First-principles data

Calculations on an extra Cu atom in silicon-rich hydrogenated amorphous silicon nitride (SiN:H) with 13% H (charge 0, mean over cells) with PBEsol on r²SCAN geometries (remark: not checked against measurements; the glass is a bond-switching model; the guest binds to a flaw of the glass in some cells) yield an energy barrier to migrate 10 Å from the most stable site of 1.32 eV. Calculations on an extra Al atom in borosilicate glass with four B to 15 Si (charge 0, mean over cells) with DD-PBE0 on r²SCAN geometries (remark: not checked against measurements; the glass is a bond-switching model; charge or spin leaves the guest in some cells; a lower path may be missing) yield an energy barrier to migrate 10 Å from the most stable site of 2.47 eV.